## NH₄AlBP₂O₈(OH) in P2₁/c
r2SCAN results
number of 2p electrons per nitrogen atom in filled states: 4.2
occupied N 2p band centre relative to the VBM: -6.96 eV
number of 1s electrons per hydrogen atom in filled states: 0.4
occupied H 1s band centre relative to the VBM: -7.05 eV
number of 3p electrons per aluminum atom in filled states: 0.8
occupied Al 3p band centre relative to the VBM: -5.21 eV

## YAgIn2 in I4/mmm
r2SCAN results
number of 5p electrons per indium atom in filled states: 2.1
indium 5p band centre (filled states only, Fermi level at zero): -2.73 eV

## Cs2SrCdSb2 in Pmc21
r²SCAN+rVV10 results
number of 5p electrons per antimony atom in filled states: 4.8
occupied Sb 5p band centre relative to the VBM: -1.26 eV

## YMg₁₀Ag₂ in Fmmm
r2SCAN results
number of 4d electrons per yttrium atom in filled states: 2.7
yttrium 4d band centre (filled states only, Fermi level at zero): -1.10 eV
number of 4d electrons per silver atom in filled states: 9.9
silver 4d band centre (filled states only, Fermi level at zero): -5.29 eV

## Sr3Au2In4 in C2/m
r2SCAN results
number of 5d electrons per gold atom in filled states: 9.7
gold 5d band centre (filled states only, Fermi level at zero): -4.40 eV
number of 5s electrons per indium atom in filled states: 1.3
indium 5s band centre (filled states only, Fermi level at zero): -5.39 eV
number of 5p electrons per indium atom in filled states: 2.6
indium 5p band centre (filled states only, Fermi level at zero): -1.91 eV

## La₂NiPt₃In₂ in P3m1
r2SCAN results
number of 5d electrons per platinum atom in filled states: 9.0
platinum 5d band centre (filled states only, Fermi level at zero): -3.26 eV
number of 5s electrons per indium atom in filled states: 1.2
indium 5s band centre (filled states only, Fermi level at zero): -6.32 eV
number of 5p electrons per indium atom in filled states: 2.1
indium 5p band centre (filled states only, Fermi level at zero): -3.18 eV

## MoFe3Pt4 in Pmma
r2SCAN results
number of 4d electrons per molybdenum atom in filled states: 5.3
molybdenum 4d band centre (filled states only, Fermi level at zero): -3.21 eV
number of 3d electrons per iron atom in filled states: 6.5
iron 3d band centre (filled states only, Fermi level at zero): -3.34 eV
number of 5d electrons per platinum atom in filled states: 8.9
platinum 5d band centre (filled states only, Fermi level at zero): -4.03 eV

## C₉H₁₂N₆OS in P-1
r²SCAN+rVV10 results
number of 2p electrons per carbon atom in filled states: 2.5
occupied C 2p band centre relative to the VBM: -6.06 eV
number of 1s electrons per hydrogen atom in filled states: 0.6
occupied H 1s band centre relative to the VBM: -6.81 eV
number of 2p electrons per oxygen atom in filled states: 4.7
occupied O 2p band centre relative to the VBM: -3.51 eV

## BaMgAg in Pnma
r2SCAN results
number of 5p electrons per barium atom in filled states: 6.0
barium 5p band centre (filled states only, Fermi level at zero): -14.21 eV
number of 4d electrons per silver atom in filled states: 9.9
silver 4d band centre (filled states only, Fermi level at zero): -5.01 eV

## La₇Pt₅Ag in Cmcm
r2SCAN results
number of 5d electrons per lanthanum atom in filled states: 2.0
lanthanum 5d band centre (filled states only, Fermi level at zero): -2.55 eV
number of 4f electrons per lanthanum atom in filled states: 0.2
lanthanum 4f band centre (filled states only, Fermi level at zero): -2.57 eV
number of 5d electrons per platinum atom in filled states: 8.9
platinum 5d band centre (filled states only, Fermi level at zero): -3.68 eV

## Na₂FeU₂(C₂O₄)₆·4H₂O in P-1
r²SCAN+U results
number of 1s electrons per hydrogen atom in filled states: 0.3
occupied H 1s band centre relative to the VBM: -8.63 eV
number of 2p electrons per carbon atom in filled states: 1.4
occupied C 2p band centre relative to the VBM: -6.74 eV
number of 2p electrons per oxygen atom in filled states: 4.6
occupied O 2p band centre relative to the VBM: -4.83 eV

## Rh₃Si₇ in Im-3m
r2SCAN results
number of 4d electrons per rhodium atom in filled states: 8.3
rhodium 4d band centre (filled states only, Fermi level at zero): -4.75 eV
number of 3p electrons per silicon atom in filled states: 2.6
silicon 3p band centre (filled states only, Fermi level at zero): -4.81 eV

## La₂BiAsO₆ in Cmc2₁
r2SCAN results
number of 5d electrons per lanthanum atom in filled states: 1.1
occupied La 5d band centre relative to the VBM: -3.21 eV
number of 4f electrons per lanthanum atom in filled states: 0.2
occupied La 4f band centre relative to the VBM: -2.23 eV
number of 6s electrons per bismuth atom in filled states: 1.7
occupied Bi 6s band centre relative to the VBM: -8.15 eV

## NiPt₂S₄ in Fd-3m
r2SCAN results
number of 3d electrons per nickel atom in filled states: 8.8
occupied Ni 3d band centre relative to the VBM: -1.69 eV
number of 5d electrons per platinum atom in filled states: 8.3
occupied Pt 5d band centre relative to the VBM: -4.68 eV
number of 3p electrons per sulfur atom in filled states: 4.5
occupied S 3p band centre relative to the VBM: -4.96 eV

## C₃₀H₁₆N₄ in P-1
r²SCAN+rVV10 results
number of 2p electrons per carbon atom in filled states: 2.8
occupied C 2p band centre relative to the VBM: -5.21 eV
number of 1s electrons per hydrogen atom in filled states: 0.7
occupied H 1s band centre relative to the VBM: -6.09 eV
number of 2p electrons per nitrogen atom in filled states: 3.5
occupied N 2p band centre relative to the VBM: -3.94 eV

## Ca₃Zn₂Al₉ in Immm
r2SCAN results
number of 3d electrons per zinc atom in filled states: 9.9
zinc 3d band centre (filled states only, Fermi level at zero): -7.84 eV
number of 3p electrons per aluminum atom in filled states: 2.6
aluminum 3p band centre (filled states only, Fermi level at zero): -3.10 eV

## PdCuAu in Cmcm
r2SCAN results
number of 4d electrons per palladium atom in filled states: 9.5
palladium 4d band centre (filled states only, Fermi level at zero): -2.40 eV
number of 3d electrons per copper atom in filled states: 9.8
copper 3d band centre (filled states only, Fermi level at zero): -2.30 eV
number of 5d electrons per gold atom in filled states: 9.7
gold 5d band centre (filled states only, Fermi level at zero): -4.35 eV

## Ni2RuPdAl4 in R-3m
r2SCAN results
number of 3p electrons per aluminum atom in filled states: 2.2
aluminum 3p band centre (filled states only, Fermi level at zero): -4.35 eV

## Ru₂ZrAl in P4/mmm
r2SCAN results
number of 4d electrons per ruthenium atom in filled states: 7.5
ruthenium 4d band centre (filled states only, Fermi level at zero): -2.09 eV
number of 4d electrons per zirconium atom in filled states: 2.9
zirconium 4d band centre (filled states only, Fermi level at zero): -2.53 eV
number of 3p electrons per aluminum atom in filled states: 2.0
aluminum 3p band centre (filled states only, Fermi level at zero): -3.34 eV

## CaIr₆Ga₁₂ in R-3m
r2SCAN results
number of 5d electrons per iridium atom in filled states: 8.1
iridium 5d band centre (filled states only, Fermi level at zero): -2.71 eV
number of 4s electrons per gallium atom in filled states: 1.1
gallium 4s band centre (filled states only, Fermi level at zero): -6.75 eV
number of 4p electrons per gallium atom in filled states: 2.1
gallium 4p band centre (filled states only, Fermi level at zero): -3.88 eV

## K₂LaIO₆ in Fm-3m
r2SCAN results
number of 5p electrons per iodine atom in filled states: 1.4
occupied I 5p band centre relative to the VBM: -5.67 eV
number of 2p electrons per oxygen atom in filled states: 4.9
occupied O 2p band centre relative to the VBM: -1.91 eV

## TiFe₄Al₃ in P4/mmm
r2SCAN results
number of 3d electrons per titanium atom in filled states: 2.9
titanium 3d band centre (filled states only, Fermi level at zero): -2.03 eV
number of 3d electrons per iron atom in filled states: 7.0
iron 3d band centre (filled states only, Fermi level at zero): -1.98 eV
number of 3p electrons per aluminum atom in filled states: 2.4
aluminum 3p band centre (filled states only, Fermi level at zero): -3.95 eV

## Sc₄IrGa₁₂ in Im-3m
r2SCAN results
number of 3d electrons per scandium atom in filled states: 2.0
scandium 3d band centre (filled states only, Fermi level at zero): -2.13 eV
number of 5d electrons per iridium atom in filled states: 8.1
iridium 5d band centre (filled states only, Fermi level at zero): -3.16 eV
number of 4s electrons per gallium atom in filled states: 1.1
gallium 4s band centre (filled states only, Fermi level at zero): -6.56 eV

## LaCrTeO6 in P-31c
r²SCAN+U results
number of 5s electrons per tellurium atom in filled states: 0.7
occupied Te 5s band centre relative to the VBM: -9.74 eV
number of 5p electrons per tellurium atom in filled states: 1.2
occupied Te 5p band centre relative to the VBM: -5.99 eV
number of 2p electrons per oxygen atom in filled states: 4.9
occupied O 2p band centre relative to the VBM: -3.10 eV